Calculated properties

Crystal; Symmetry; Case; Theory; Result
Ca7Ta16PoO48; Cm; -; r2SCANh; energy of formation -3.12 eV/atom
Ni2Co10Ta3Ge; Fmmm, orthorhombic; -; DFT-r2SCAN; volume 11.7 Å³/atom
CuDyBaTe3; Cmcm, orthorhombic; H in an interstitial position; the study of a defect (r2SCAN+rVV10, against HSE06's band edges); "defect's formation energy in mid-gap, under the growth that favours it 1.95 eV; formation energy of interstitial H⁺ at the valence-band top 1.39 eV"
VAl38N39; P31m, trigonal; -; DFT-r2SCAN; energy above competing phases 39 meV/atom